At the HSE12 level, the (10-10) surface of Sc3Pt2Ga3 in P-62m (6.1 Å film) shows a vacuum work function of 3.42 eV.
At the r2SCAN+rVV10 level, the rhombohedral ScCu4P2(11-20) surface in R-3m (5.9 Å thick film) shows a vacuum work function of 4.64 eV.
According to PBEsol+D3(BJ), the monoclinic In4Bi(010) surface in C2/m (9.4 Å thick film) has a vacuum work function of 3.99 eV.
According to r²SCAN, the (100) surface of Pt7Sn3 in C2/m (15.2 Å film) has a vacuum work function of 4.52 eV.
According to HSE12s, a (101) film of CaGe3 (about 13 Å thick) (remark: doubtful: this k-mesh is coarse for a metal) has a vacuum work function of 4.13 eV.
At the r²SCAN level, the tetragonal Ca4Mg5Sc(110) surface in P4/mmm (10.7 Å thick film) shows a vacuum work function of 3.19 eV.
At the r2SCAN+SOC level, the rhombohedral Sc2PBi(11-20) surface in R-3m (9.5 Å thick film) shows a vacuum work function of 4.09 eV.
At the LDA level, Zn replacing Sb in a sheet of SbBO3 (1/6 substitution) (remark: doubtful) shows a vacuum work function of 6.40 eV.
At the HISS level, a slab cut parallel to the (11-20) plane of Ru2Co2NiAl5 (film thickness ~8 Å, plane indexed on the ordered lattice) shows a vacuum work function of 4.78 eV.
According to r2SCAN+rVV10, the tetragonal CrRh8(100) surface in I4/mmm (8.0 Å thick film) has a vacuum work function of 4.46 eV.
At the HSE06 level, a slab cut parallel to the (110) plane of Ti5Ru3 (approx. thickness 9 Å, Ni instead of the outermost Ru) shows a vacuum work function of 4.05 eV.
According to r²SCAN, the monoclinic Ag4Cu3(100) surface in C2/m (9.4 Å thick film) has a vacuum work function of 4.35 eV.
At the MS-PBEl level, a sheet of TaSn2S4Se2 in Cm (1 layer) shows a vacuum work function of 5.39 eV.
At the r²SCAN level, the (110) surface of NbRh in Pmma (6.5 Å film) shows a vacuum work function of 3.91 eV.
At the r2SCAN+SOC level, the triclinic V2Mo13(001) surface in P-1 (12.7 Å thick film) shows a vacuum work function of 3.75 eV.
At the GGA-PBEsol level, a sheet of Hf2VS4Te2 shows a vacuum work function of 5.28 eV.